Computed values

Task: estimate the r2SCAN+rVV10 result for a 2D slab of WSSe (parallel-stacked bilayer, Se on top of S) (remark: doubtful).
Answer: CBM depth below vacuum 4.74 eV

Task: estimate the LDA result for a 2D slab of cadmium(II) iodide (bilayer, one layer rotated by 180°, I over deeper-lying I).
Answer: CBM depth below vacuum 4.02 eV

Q: What does WC give for a sheet of WTe2 (two layers, parallel, Te over W) (remark: doubtful)?
A: The CBM depth below vacuum is 3.71 eV.

Task: estimate the LDA result for a 2D slab of Sb2SeTe2 (remark: doubtful).
Answer: CBM depth below vacuum 4.37 eV